{"compound": "C50H48N6Se2", "space_group": "P-1", "method": "rVV10", "frequency of the lowest Γ-point optical mode (negative values denote imaginary frequencies) [cm⁻¹]": 34.12}
{"compound": "Au1 F6 Ga1 Na2", "space_group": "#12", "system": "+1% biaxial strain in (100), no Poisson relaxation", "method": "r2SCAN", "remark": "doubtful", "hole effective mass mh* harmonically averaged over directions [m_e]": 5.141}
{"compound": "Sr2Rh3Pt", "space_group": "R-3m", "system": "at 2.5 GPa", "method": "PBEsol", "electronic density of states near the Fermi level (within about 0.2 eV) [states/eV per atom]": 0.894}
{"compound": "cubic double perovskite Sr2CrNbO6", "system": "magnetic moments reversed on every other (111) plane", "method": "PBEsol", "maximum spin magnetic moment on a single atom [μ_B]": 2.518, "ΔE vs. ferromagnetic start [meV per Cr atom]": -83.57}
{"compound": "In4 S1 Sb4 Zn1", "space_group": "#160", "method": "HSE06", "computed bandgap [eV]": 0.24}
{"compound": "Ge3 N4 O2 Si1", "space_group": "#1", "system": "under biaxial strain of +3% in the (001) plane", "method": "PBEsol", "remark": "doubtful: two programs disagree under PBEsol", "strain-induced change in total energy [meV per atom]": 16.20}
{"compound": "Ca1 Cd1 O6 Se1 Zn1", "space_group": "#146", "method": "PBEsol", "50th-percentile optical transition energy [eV]": 8.351}
{"compound": "Mg1 Se4 Te1 Zn4", "space_group": "#44", "system": "under biaxial strain of -3.6% in the (001) plane", "method": "PBEsol", "remark": "doubtful", "hole effective mass mh* harmonically averaged over directions [m_e]": 0.499}
{"compound": "Zn3Al2S5Se", "space_group": "R3", "system": "+3% biaxial strain in the (0001) plane", "method": "r²SCAN+rVV10", "computed bandgap [eV]": 2.50}
{"compound": "La2 O4 Pb1", "space_group": "#63", "method": "DD-r²SCANH", "computed bandgap [eV]": 4.37}
{"compound": "Ca2Ir4ZnSi3", "space_group": "P-4m2", "method": "PBEsol", "formation energy [eV/atom]": -0.80}
{"compound": "Au1 Cd1 Y4 Zn2", "space_group": "#25", "system": "under biaxial strain of +2.25% in the (100) plane", "method": "PBEsol", "electronic density of states near the Fermi level (within about 0.2 eV) [states/eV per atom]": 0.894, "strain-induced change in total energy [meV per atom]": 6.052, "mean in-plane normal stress in the tension-positive convention [GPa]": 1.955}
{"compound": "Au2 Ni1", "space_group": "#63", "method": "r2SCAN", "optical reflectivity at a wavelength of 589 nm [%]": 62.56, "optical constant n at 589 nm": 2.634, "absorption index k at 589 nm": 3.865, "absorption index k at 193 nm": 1.600}
{"compound": "RuRhNi3Al5", "space_group": "P4mm", "method": "r2SCAN", "electronic density of states near the Fermi level (within about 0.2 eV) [states/eV per atom]": 0.433}
{"compound": "In1 Sc2 Te1", "space_group": "#194", "method": "r²SCAN+rVV10", "volume [Å^3/atom]": 25.3}
{"compound": "HfTe", "space_group": "P4/nmm", "system": "+3.6% biaxial strain in the (001) plane, other dimensions held", "method": "r²SCAN+D3(BJ)", "mean nearest-neighbour distance [Å]": 2.987, "smallest first-neighbour distance of hafnium [Å]": 2.987, "maximum first-shell bond length around hafnium [Å]": 3.223}
{"compound": "Cu2 O4 Zn1", "space_group": "#141", "method": "PBEsol+D3(BJ)", "remark": "doubtful: it includes the strain energy of another functional's geometry", "relative energy vs. the I41/a polymorph [meV per atom]": 14.46}
{"compound": "Mn1 Pt1 Zn2", "space_group": "#139", "system": "under 3 GPa", "method": "HSE06", "computed bandgap [eV]": 0.00}
{"compound": "Sc4PdAg3", "space_group": "P4/mmm", "method": "RPA@r²SCAN", "formation energy [eV/atom]": -0.42}
{"compound": "As2 Ba1 Cd1 Cs2", "space_group": "#107", "method": "r2SCAN", "energy difference ΔE with respect to the P-4m2 ordered configuration [meV per atom]": 9.144}
{"compound": "Co4 In3 Zn1", "space_group": "#123", "method": "HSE06", "remark": "without LO-TO splitting", "ω_max(Γ) [cm⁻¹]": 231}
{"compound": "Co3Ni5", "space_group": "P4/mmm", "method": "PBEsol", "formation energy [eV/atom]": -0.01}
{"compound": "Ba1 Ga3 Pt2 Sr1", "space_group": "#8", "method": "PET-OMat-S (machine-learned potential)", "K0 [GPa]": 63}
{"compound": "HfTi7O16", "space_group": "P1", "method": "r2SCAN", "hole effective mass mh* harmonically averaged over directions [m_e]": 1.588}